Computed values

AlPbF7 (space group Cmme)
functional: r2SCAN+rVV10
mean Li half-cell voltage on discharge to 1.5 V: 3.82 V
specific capacity Q for Li at potentials ≥ 1.5 V: 292 mAh/g
volume change on Li uptake down to 1.5 V: 33 %